Computed values

[r2SCAN] tetragonal BiSn3Pd12 in P4/mmm: DOS at EF = 0.22 per eV per atom
[r2SCAN] HfMoSn in I4mm: DOS at EF = 0.13 per eV per atom
[r2SCAN] CoNiZn2 in Cmmm: DOS at EF = 0.31 per eV per atom
[r2SCAN] orthorhombic GaIn3Ba in Cmcm: DOS at EF = 0.18 per eV per atom
[r2SCAN] CaAu2P4 in Fddd: DOS at EF = 0.026 per eV per atom
[r2SCAN] trigonal Zn3Pt2Sc4 in P-3m1: DOS at EF = 0.63 per eV per atom
[r²SCAN+rVV10] monoclinic IrSnS4 in C2/m: DOS at EF = 0.80 per eV per atom
[r2SCAN] Ag2InGa2 in P63/mmc: DOS at EF = 0.32 per eV per atom
[r2SCAN] Mg3Rh2Cd3 in P-62m: DOS at EF = 0.39 per eV per atom
[r2SCAN] orthorhombic GaPdZr2 in Amm2: DOS at EF = 0.84 per eV per atom
[r2SCAN] orthorhombic AlGaTa2 in Cmcm: DOS at EF = 0.43 per eV per atom
[r2SCAN] HfZr5In4 in P4/mmm: DOS at EF = 0.70 per eV per atom
[r2SCAN] TaPd9Al2 in P4/mmm: DOS at EF = 0.35 per eV per atom
[r2SCAN] tetragonal RhNbHf2 in P4/mmm: DOS at EF = 0.87 per eV per atom
[r2SCAN] orthorhombic Ga2CuEu in Cmcm: DOS at EF = 0.47 per eV per atom
[r2SCAN] orthorhombic Pd3TiZr2 in Imma: DOS at EF = 0.80 per eV per atom
[r2SCAN] TiMo2S4 in C2/m: DOS at EF = 0.23 per eV per atom
[r2SCAN] cubic NiPSe in P2_13: DOS at EF = 0.54 per eV per atom
[r2SCAN] orthorhombic Zr2ScC2 in Immm: DOS at EF = 0.43 per eV per atom
[r2SCAN] orthorhombic Ga3Ni2Ba in Cmcm: DOS at EF = 0.47 per eV per atom
[r2SCAN] monoclinic In4Ni2Mg3 in C2/m: DOS at EF = 0.40 per eV per atom
[r2SCAN] orthorhombic FeLa2C2 in Pnma: DOS at EF = 0.50 per eV per atom
[r2SCAN] Hf3Rh2Zn3 in P-62m: DOS at EF = 0.53 per eV per atom
[r2SCAN] orthorhombic PtRu3Y4 in Pmmm: DOS at EF = 0.47 per eV per atom
[r2SCAN] rhombohedral Ta3TiMg4N8 in R-3m: DOS at EF = 0.25 per eV per atom
[r2SCAN] orthorhombic SnZn2Mg6 in Immm: DOS at EF = 0.36 per eV per atom
[r2SCAN] monoclinic SrInP2O8 in C2/m: DOS at EF = 0.42 per eV per atom
[r2SCAN] orthorhombic GaInZnTi in Pmmm: DOS at EF = 0.29 per eV per atom
[r2SCAN] tetragonal Zn2PdMg5 in I4/mcm: DOS at EF = 0.35 per eV per atom
[r2SCAN] TiRhIrGe in I-4m2: DOS at EF = 0.18 per eV per atom
[r2SCAN] tetragonal In2Ti6N in I4/mmm: DOS at EF = 0.55 per eV per atom
[r2SCAN] TmIr in Pm-3m: DOS at EF = 0.34 per eV per atom